DFT results

DFT (LDA) run on SnPbSSe, nanosheet (remark: doubtful) finished: energy of mixing from Sn2SSe and Pb2SSe as such sheets = 0.382 meV/atom